First-principles data

An iron-for-aluminum substitution in sapphire (Al2O3) (charge -2, spin 3/2, about C3 symmetry, nucleus: Al with 6 O at 1.77 to 2.03 Å, 3.1 Å from the atom with the most spin, mean of 3 alike) was studied in PBEsol on HSE06 geometries (remark: the isotropic part lacks core polarization), where its ²⁷Al isotropic hyperfine coupling constant equals 0.54 MHz and its ²⁷Al anisotropic hyperfine constant b (A∥ = a + 2b) equals 0.67 MHz. Al on N's site in wurtzite AlN [P63mc] (charge +1, spin 3/2, about C3v symmetry, nucleus: Al with 4 N at 1.88 to 2.12 Å and 4 Al at 2.39 to 2.61 Å, 2.39 Å from the atom with the most spin) was studied in HSE06 (remark: the isotropic part lacks core polarization), where its ²⁷Al isotropic hyperfine coupling constant equals 6.72 MHz and its ²⁷Al anisotropic hyperfine constant b (A∥ = a + 2b) equals 5.97 MHz.